Simulation summary

BaSrFeRuO6 (R-3m, #166), superlattice period 2 + 2 / r2SCAN / volume per atom 12.5 Å³/atom